DFT results

formula	case	functional	remark	E_elec(products) − E_elec(reactants) [eV]	reaction Gibbs energy at 200 °C with all gaseous species at partial pressures of 1 bar [eV]	reaction Gibbs energy at 300 °C with all gaseous species at partial pressures of 1 bar [eV]	reaction Gibbs energy at 400 °C with all gaseous species at partial pressures of 1 bar [eV]
net process consuming one MoF6(g) and 3/4 Si2H6(g) and releasing 3/2 SiF4(g) and 9/4 H2(g) per atom of solid Mo deposited	-	optB88-vdW//rev-vdW-DF2	this method missed its lab check, putting depositions too far uphill	-6.26	-7.30	-7.50	-7.70
the reaction Ru(Me-amd)2(CO)2(g) + 10 H2O(g) → Ru(s) + 6 CO2(g) + 4 HCN(g) + 17 H2(g)	Me-amd: N,N'-dimethylacetamidinate	rev-vdW-DF2	this method missed its lab check, putting depositions too far uphill	11.59	-1.05	-2.96	-4.91
reaction Co(Me-amd)2(g) + Si2H6(g) → CoSi2(s) + HMe-amd(g) + CH3NCNCH3(g) + 1/2 C2H4(g) + 3 H2(g)	HMe-amd: N,N'-dimethylacetamidine, Me-amd: N,N'-dimethylacetamidinate	optB88-vdW//rev-vdW-DF2	this method missed its lab check, putting depositions too far uphill	-1.11	-3.18	-3.58	-3.98
reaction 9 AlH3(N(CH3)3)(g) + 2 Co(CO)3(NO)(g) → Co2Al9(s) + 9 N(CH3)3(g) + 6 CO(g) + 23/2 H2(g) + N2(g) + 2 H2O(g)	-	RPBE//rev-vdW-DF2	this method missed its lab check, putting depositions too far uphill	-4.80	-16.24	-18.50	-20.76
reaction Rh(EtCp)(cod)(g) + 9/4 (CH3)3CNH2(g) → Rh(s) + 87/8 C2H4(g) + 9/4 HCN(g)	cod: 1,5-cyclooctadiene	rev-vdW-DF2	this method missed its lab check, putting depositions too far uphill	11.98	2.90	1.22	-0.44
reaction Ti(CH3)Cl3(g) + 13/2 [AlH(CH3)2]2(g) → Al3Ti(s) + 7 Al(CH3)3(g) + 3 Al(CH3)2Cl(g) + 13/2 H2(g)	-	r2SCAN+rVV10//rev-vdW-DF2	this method missed its lab check, putting depositions too far uphill	3.21	-3.32	-4.58	-5.83
reaction Ir(C2H4)2Cp(g) + 20 N2O(g) → Ir(s) + 9 CO2(g) + 9/2 H2(g) + 20 N2(g) + 2 H2O(g)	-	rev-vdW-DF2	this method missed its lab check, putting depositions too far uphill	-46.98	-58.39	-60.43	-62.51
reaction Ni(Me-amd)2(g) + SiH2I2(g) → NiSi(s) + 2 HMe-amd(g) + I2(g)	HMe-amd: N,N'-dimethylacetamidine, Me-amd: N,N'-dimethylacetamidinate	rev-vdW-DF2	this method missed its lab check, putting depositions too far uphill	-1.20	-1.62	-1.74	-1.85
reaction Pt(MeCp)(CH3)3(g) + SiH3CH3(g) → PtSi(s) + cyclo[C(CH2)CHCHCHCH](g) + 2 C2H4(g) + 4 H2(g)	-	RPBE//rev-vdW-DF2	this method missed its lab check, putting depositions too far uphill	0.93	-2.60	-3.20	-3.80
reaction 3/2 TiSi2(s) + Si2Cl6(g) → 5 Si(s) + 3/2 TiCl4(g)	-	rev-vdW-DF2	this method missed its lab check, putting depositions too far uphill	-0.51	-0.89	-0.96	-1.03
reaction 2 Ir(CH2CHCH2)(CO)3(g) + 9 Al(CH3)3(g) → Ir2Al9(s) + 33/2 C2H2(g) + 6 CO(g) + 29 H2(g)	-	RPBE//rev-vdW-DF2	this method missed its lab check, putting depositions too far uphill	46.74	17.93	13.19	8.39
reaction Ni(tmeda)Cl2(g) + 3 SiH2Cl2(g) → NiSi2(s) + tmeda(g) + SiCl2(g) + 6 HCl(g)	tmeda: tetramethylethylenediamine	rev-vdW-DF2	this method missed its lab check, putting depositions too far uphill	3.78	0.89	0.34	-0.22